{"formula": "MnFe3N4", "sg": "#25", "xc": "r2SCAN meta-GGA", "relative energy E_rel (reference: I-42m ordering) [meV atom⁻¹]": 2.096}